Computed values

When a neutral Ar interstitial in MgH4O2Br2 (space group C2/m) (27-atom cell) is calculated with hybrid DFT (HSE06), the computed widest band gap in the vicinity of the Fermi level is 5.940 eV and the computed E_LUMO − E_HOMO is 5.940 eV. When UW3N8 (space group Pm-3m) is calculated with DFT (r2SCAN), the mean distance to the closest neighbouring atom is 2.147 Å, the a is 4.987 Å, the U–neighbour distance averaged over the 8 closest atoms is 2.219 Å and the W–neighbour distance averaged over the 8 closest atoms is 2.140 Å. When a neutral vacancy on the selenium sublattice (site 1 of 2) in RbCrSe2 (space group R3m) (28-atom cell, chemical potentials of the pure elements) is calculated with DFT (r2SCAN), the formation enthalpy is 3.01 eV. We ran hybrid DFT (HSE06) on P substituting for In in AgInSe2 (space group R-3m) (1 in 7) (remark: doubtful: it includes the strain energy of another functional's geometry) and found that its substitution energy E_sub is 1.73 eV. We ran PET-OMat-S (machine-learned potential) on MgCo3Al2 (space group P4/mmm) and found that its elastic modulus C44 is 114.0 GPa, its Poisson's ratio (Voigt–Reuss–Hill average) is 0.222, its vL (polycrystal) is 6.795 km s⁻¹, its transverse acoustic velocity vT in polycrystalline form is 4.064 km s⁻¹ and its ΘD (elastic) is 580.4 K. When the (010) facet of ScHfAu4 (space group C2/m) (5.3 Å thick layer) is calculated with r²SCAN+SOC, the density of electronic states g(E) within roughly 0.2 eV on either side of the Fermi level is 0.686 states/eV per atom. We ran PBEsol+U on a molybdenum atom occupying a tin lattice site in Ruddlesden-Popper barium orthostannate (on 1 of 5 sublattice sites) and found that its computed widest band gap in the vicinity of the Fermi level is 2.366 eV and its computed E_LUMO − E_HOMO is 0.000 eV. When a copper atom occupying an iron lattice site (next to 8 Fe) in Fe9PtNi2 (space group P4/mmm) (on 1 of 18 sublattice sites) is calculated with SOGGA (remark: doubtful: the cells may differ in a second way, such as a distortion that only some of them made, so their differences needn't come from the stated change), the total magnetization of the cell is 42.61 Bohr magnetons. We ran optB86b-vdW on the (101) facet of Ti4FeZn (space group P4/mmm) (11.3 Å thick layer) (remark: doubtful: it includes the strain energy of another functional's geometry) and found that its specific surface energy is 2.37 J m⁻². When MgNiSi3 (space group C2/m) is calculated with hybrid DFT (HSE06), the density of electronic states g(E) within roughly 0.4 eV on either side of the Fermi level is 0.194 states/eV per atom. We ran DFT-PBEsol on a neutral vacancy on the oxygen sublattice (site 2 of 3) in RhAgP2O8 (space group C2/m) (36-atom cell, chemical potentials of the pure elements) and found that its formation enthalpy is 2.79 eV. We ran DFT (r2SCAN) on a hydrogen atom occupying an oxygen lattice site in ruthenium dioxide (RuO2) (space group P4_2/mnm) (on 1 of 16 sublattice sites) and found that its a is 4.476 Å, its c-axis length is 3.086 Å, its avg. dopant–NN distance (3 neighbors) is 1.919 Å and its change in average atomic volume is -0.832 %. We ran MVS on a neutral vacancy on the carbon sublattice in YC3O6H3 (space group R3m) (26-atom supercell) (remark: doubtful) and found that its computed widest band gap in the vicinity of the Fermi level is 2.967 eV. We ran PET-OMat-S (machine-learned potential) on Hf2ZrTi7Zn10 (space group I4mm) and found that its incompressibility is 111 GPa. We ran r²SCAN+rVV10 on CoPd8 (space group I4/mmm) and found that its density of electronic states g(E) within roughly 0.4 eV on either side of the Fermi level is 1.038 states/eV per atom, its spin polarisation of the electronic states near the Fermi level is -30.94 % and its largest on-site spin moment is 2.367 Bohr magnetons. We ran DFT-PBEsol on a neutral vacancy on the hydrogen sublattice in sodium bifluoride (NaHF2) (space group Pnnm) (32-atom supercell) and found that its average outward displacement of the defect's nearest neighbors is -0.157 Å and its maximum host-atom displacement is 0.157 Å. When the (010) facet of Mg4La2PtCu (space group Amm2) (4.3 Å thick layer) is calculated with DFT-PBEsol, the E_vac − EF is 2.88 eV. We ran HSE03 on a neutral vacancy on the tantalum sublattice (site 1 of 2) in ordered Ta0.75Nb0.25W (space group Pmmm) (32-atom supercell) and found that its density of electronic states g(E) within roughly 0.4 eV on either side of the Fermi level is 0.698 states/eV per atom. When the (10-10) facet of La6AlTe2 (space group P-62m) (14.9 Å thick layer) is calculated with DFT-PBEsol, the specific surface energy is 0.78 J m⁻². We ran PET-OMAD-S (machine-learned potential) on a neutral vacancy on the gallium sublattice (next to 4 Ga, 2 Hf and 6 Ti) in HfTi5Ga6 (space group Immm) (36-atom cell, chemical potentials of the pure elements) and found that its formation enthalpy is 2.43 eV. We ran DFT-PBEsol on a silver atom occupying a copper lattice site in NbMo4Pt2Cu (space group P-4m2) (on 1 of 4 sublattice sites) and found that its density of electronic states g(E) within roughly 0.4 eV on either side of the Fermi level is 0.765 states/eV per atom. When neutral platinum on the yttrium site in YRhPt2 (space group P4/mmm) (32-atom supercell) is calculated with DFT (r2SCAN), the average outward displacement of the defect's nearest neighbors is -0.084 Å and the maximum host-atom displacement is 0.107 Å. When the (110) facet of MgNb2Ir3 (space group P4/mmm) (6.2 Å thick layer) is calculated with hybrid DFT (HSE06) (remark: doubtful: it includes the strain energy of another functional's geometry), the specific surface energy is 2.36 J m⁻². We ran rev-vdW-DF2 on an indium atom occupying a niobium lattice site in anti-NiAs-type niobium nitride (on 1 of 18 sublattice sites) and found that its density of electronic states g(E) within roughly 0.4 eV on either side of the Fermi level is 0.273 states/eV per atom.